{"formula": "GeSiO4", "sg": "P21/c", "xc": "PBEsol", "V/N [Å³ per atom]": 8.6}
{"formula": "trigonal Cd₂STe", "sg": "P3m1, no. 156", "xc": "HSE06", "calculated E_gap [eV]": 0.97}
{"formula": "β-Si₃N₄ (0001) surface", "case": "t_film = 7.3 Å", "xc": "r2SCAN+D3(BJ)", "electron affinity (EA) [eV]": 3.71, "measured": "Si3N4 (amorphous): electron affinity = 2 eV"}
{"formula": "chalcopyrite AgGaSe₂ (110) surface", "case": "t_film = 8.6 Å", "xc": "PBEsol+D3(BJ)", "electron affinity (EA) [eV]": 4.43}
{"formula": "monoclinic Pb₅S₃Se₂", "sg": "C2/m, no. 12", "case": "neutral lead monovacancy (site 2 of 3), 30-atom simulation cell", "xc": "PBEsol", "total spin magnetic moment of the cell [μ_B]": 0.072, "largest atomic spin magnetic moment [μ_B]": 0.004}
{"formula": "monoclinic RhPtCo₃Al₁₀", "sg": "Pm, no. 6", "case": "neutral antisite platinum on the cobalt sublattice (next to 8 Al, 1 Co and 1 Rh), 30-atom simulation cell", "xc": "r2SCAN", "DOS within ~0.4 eV of E_F [states/eV per atom]": 0.365}
{"formula": "monoclinic Sn₂Ge₂SSe₃", "sg": "Pm, no. 6", "xc": "HSE06", "calculated smallest direct gap [eV]": 1.554}
{"formula": "rhombohedral TlAlPAs", "sg": "R3m, no. 160", "case": "substitutional cadmium impurity at the thallium site (next to 1 As and 3 P), substitution level 1/8", "xc": "r2SCAN", "remark": "doubtful: it includes the strain energy of another functional's geometry", "substitution energy E_sub [eV]": -0.36}
{"formula": "hexagonal In₂Bi (112̄0) surface", "sg": "P6₃/mmc, no. 194", "case": "t_film = 10.8 Å", "xc": "PBEsol", "DOS within ~0.2 eV of E_F [states/eV per atom]": 0.472}
{"formula": "hexagonal NbMoS₂Se₂", "sg": "P6̄m2, no. 187", "case": "neutral molybdenum monovacancy, 24-site supercell, all Δμ = 0 relative to the elemental phases", "xc": "PET-OMat-S (machine-learned potential)", "remark": "doubtful: it includes the strain energy of another functional's geometry", "formation enthalpy [eV]": 4.94}
{"formula": "ScS", "sg": "Immm", "xc": "PBEsol", "DOS within ~0.4 eV of E_F [states/eV per atom]": 0.508, "orientationally averaged unscreened plasma frequency [eV]": 6.773, "direction-averaged ρλ [10⁻¹⁶ Ω m²]": 8.538}
{"formula": "monoclinic Al₄P₃As (010) surface", "sg": "Cm, no. 8", "case": "t_film = 9.8 Å", "xc": "rSCAN", "valence band maximum below the vacuum level [eV]": 5.93}
{"formula": "rocksalt EuO (110) surface", "case": "t_film = 3.5 Å", "xc": "PBEsol", "γ_surf [J m-2]": 0.91}
{"formula": "wakefieldite (YVO₄)", "case": "(110) surface, t_film = 7.5 Å", "xc": "PET-MAD-S 1.6 (machine-learned potential)", "γ_surf [J m-2]": 0.93}
{"formula": "arsenopyrite FeAsS", "case": "neutral arsenic monovacancy, 36-site supercell, all Δμ = 0 relative to the elemental phases", "xc": "MACE-MPA-0 (machine-learned potential)", "formation enthalpy [eV]": 2.15}
{"formula": "trigonal MgCdSSe (112̄0) surface", "sg": "P3m1, no. 156", "case": "t_film = 16.7 Å", "xc": "WC", "valence band maximum below the vacuum level [eV]": 6.19}